Computed values

When LaCoRuGe2 (I-4m2) is calculated with r2SCAN, the bulk modulus K is 120 GPa.